According to r2SCAN, Si substituting for Ti at the metastable form of the coincidence interface of C54 TiSi2(001) with N-terminated TiN(111) (one antisite atom per 1.38 nm², matched at 7:19 surface cells, rotated by 4.2°, TiN strained by -3.1% and -3.6%, with a the shortest axis and c the longest) (remark: not checked against measurements; an idealized interface, with no sites tried inside the TiN; the clean interface may be only metastable; the fracture surfaces are metastable; the host has moments that may be an artifact; the conductor would break within itself first) has a free-surface segregation energy of an antisite atom from a substitutional site in bulk TiSi2 to the TiSi2 fracture surface (negative if bound) of -4.43 eV.
At the r2SCAN level, Cl substituting for Ti at the coincidence interface of C54 TiSi2(001) with Si-terminated 3C-SiC(111) (a single solute atom per 0.59 nm², 3:7 in-plane cell ratio, misoriented by 10.7°, SiC strained 1.6%/1%, shortest axis taken as a and longest as c) (remark: not checked against measurements; an idealized interface, with no sites tried inside the SiC; the two sides sheared, so it depends on the coverage) shows a bulk-to-free-surface segregation energy of a substitutional solute, bulk TiSi2 to TiSi2 fracture surface (negative ⇒ segregation favoured) of -6.02 eV.